Simulation summary

1. La₂FeIn₈ in #123, Ni-on-Fe substitution, sublattice concentration 1/4: PBEsol (remark: not the ground state; doubtful) density of states N(E) averaged over approximately E_F ± 0.4 eV 0.521 states/eV per atom, spin polarization around the Fermi energy -4.63 %, M_tot per cell 1.392 μ_B, maximum spin magnetic moment on a single atom 1.894 μ_B
2. PtPd₁₄Bi in #38, neutral antisite Pt on the Pd sublattice (site 7 of 7), supercell size: 32 atoms: r2SCAN density of states N(E) averaged over approximately E_F ± 0.4 eV 1.435 states/eV per atom
3. Fe₆CoNi in #166, neutral antisite Co on the Fe sublattice (next to 8 Fe), supercell size: 32 atoms: r2SCAN+rVV10 density of states N(E) averaged over approximately E_F ± 0.4 eV 0.495 states/eV per atom, spin polarization around the Fermi energy -42.39 %, M_tot per cell 76.26 μ_B, maximum spin magnetic moment on a single atom 3.028 μ_B
4. BaAg₃Te₃ in #148, I-on-Te substitution, sublattice concentration 1/12: PBEsol density of states N(E) averaged over approximately E_F ± 0.4 eV 0.461 states/eV per atom
5. IrNi₂Ge₂Si in #99: PBEsol density of states N(E) averaged over approximately E_F ± 0.4 eV 0.550 states/eV per atom, shear modulus (VRH average) 52.72 GPa, VRH-averaged elastic modulus E 143.7 GPa, elastic modulus C11 217.9 GPa, elastic modulus C12 145.3 GPa, elastic modulus C13 141.8 GPa
6. Ti₂TaSiGe₅ in #5: WC density of states N(E) averaged over approximately E_F ± 0.4 eV 0.348 states/eV per atom
7. CaRu₄Sn₆ in #121, Bi-on-Sn substitution (site 1 of 2), sublattice concentration 1/18: HSE06 density of states N(E) averaged over approximately E_F ± 0.4 eV 0.387 states/eV per atom
8. HfWO4 in I41md: LDA density of states N(E) averaged over approximately E_F ± 0.4 eV 0.378 states/eV per atom
9. Mg₄La₂RhAg in #38, Ca-on-La substitution (13-fold site), sublattice concentration 1/8: HSE06 density of states N(E) averaged over approximately E_F ± 0.4 eV 0.485 states/eV per atom
10. ordered Ga₀.₄Al₀.₆ in #166: r2SCAN+SOC density of states N(E) averaged over approximately E_F ± 0.4 eV 0.338 states/eV per atom
11. AgPd₅Cd₂ in #139: PBEsol density of states N(E) averaged over approximately E_F ± 0.4 eV 0.633 states/eV per atom
12. Ti4InSnC2 in P-6m2, neutral Ti-on-In antisite, 32-atom cell: HSE06 density of states N(E) averaged over approximately E_F ± 0.4 eV 0.371 states/eV per atom
13. Ti4AgAl5 in P4/mmm: HISS density of states N(E) averaged over approximately E_F ± 0.4 eV 0.418 states/eV per atom
14. SnGeSi₁₄C₄ in #6: GFN1-xTB (tight binding) (remark: doubtful: this method may have relaxed the cell to another structure than the given one) density of states N(E) averaged over approximately E_F ± 0.4 eV 0.160 states/eV per atom, energy of mixing ΔE_mix (reference states: GeSi₇C₂ and SnSi₇C₂, both in space group R3m) -19.69 meV per atom
15. RuNiGaAl in #47, Si-on-Al substitution, sublattice concentration 1/8: r2SCAN density of states N(E) averaged over approximately E_F ± 0.4 eV 0.334 states/eV per atom
16. FeCo₃Rh₄As₈ in #8: r2SCAN density of states N(E) averaged over approximately E_F ± 0.4 eV 0.476 states/eV per atom, energy of mixing ΔE_mix (reference states: CoRhAs₂ and FeRhAs₂, both in space group Pmn21) -2.406 meV per atom